DFT results

At the ωB97M-V//ωB97X-D3(BJ) level, H atom elimination from OsH₃ upon gas-phase electron capture to leave the OsH₂⁻ anion (remark: not checked against measurements) shows a 0 K thermochemical threshold energy of 1.52 eV.

At the PBE0-D3(BJ)//ωB97X-D3(BJ) level, the reaction SiHFBrI(g) + e⁻ → SiHFBr⁺(g) + I⁻(g) + e⁻ (remark: not checked against measurements) shows a 0 K thermochemical threshold energy of 8.23 eV.

According to r2SCAN-D4//ωB97X-D3(BJ), dissociative electron ionisation of isolated Se(CF₃)Cl (products: SeCl, CF₃⁺, 2 e⁻) (remark: not checked against measurements) has a 0 K thermochemical threshold energy of 11.49 eV.

According to PBE0-D3(BJ)//ωB97X-D3(BJ), the reaction AlF(NH₂)₂(g) + e⁻ → Al(NH₂)₂⁺(g) + F⁻(g) + e⁻ (remark: not checked against measurements) has a 0 K thermochemical threshold energy of 10.10 eV.